DFT (PBE) predicts that Sn2PbCdZnSe5 [Cm] (remark: doubtful: the cell and its end members may not have kept one structure) has an energy relative to the composition-weighted average of Pb₃CdZnSe₅ and Sn₃CdZnSe₅ in their Cm forms of -0.064 meV per atom.
PET-OMat-S (machine-learned potential) gives SnPb2CdZnSe5 [Cm] (remark: doubtful: the cell and its end members may not have kept one structure) an energy relative to the composition-weighted average of Pb₃CdZnSe₅ and Sn₃CdZnSe₅ in their Cm forms of 2.201 meV per atom.